Computed values

ZnHgPt in I4mm was studied in r²SCAN+rVV10, where its net spin moment equals 0.00 μB/atom.
Within r²SCAN with the gap of HSE06, with independent particles, WY<sub>2</sub>O<sub>6</sub> in P2<sub>1</sub>2<sub>1</sub>2<sub>1</sub> (gap: HSE06, wavelength: 193, period: 100, width: 30, height: 150) is found to have a film RI at 193 nm of 2.41 and an extinction coefficient k of the film at 193 nm of 1.18.